{"compound": "Zr5Al2C3", "space_group": "R-3m", "method": "r2SCAN meta-GGA", "ΔE_f [eV atom⁻¹]": -0.81}
{"compound": "Cu2GaAlO4", "space_group": "P-3m1", "method": "r²SCAN+rVV10", "ΔE_f [eV atom⁻¹]": -1.93}
{"compound": "Ag12Zn12PdIn11Se36", "space_group": "Cm", "method": "r²SCAN+rVV10", "ΔE_f [eV atom⁻¹]": -0.56}
{"compound": "FeAl15Sn8O32", "space_group": "P1", "method": "HSEsol", "ΔE_f [eV atom⁻¹]": -2.52}
{"compound": "Cu2NiSiO5", "space_group": "C2/m", "method": "r²SCAN+U", "ΔE_f [eV atom⁻¹]": -1.65}
{"compound": "pseudobrookite Fe2TiO5", "method": "r²SCAN+U", "ΔE_f [eV atom⁻¹]": -2.27, "measured": "formation enthalpy -1753.5 kJ/mol (pseudobrookite, 298 K)"}
{"compound": "HfPd9Sn2", "space_group": "P4/mmm", "method": "r2SCAN meta-GGA", "ΔE_f [eV atom⁻¹]": -0.64}
{"compound": "FeV2Se5", "space_group": "Cmcm", "method": "rev-vdW-DF2", "ΔE_f [eV atom⁻¹]": -0.61}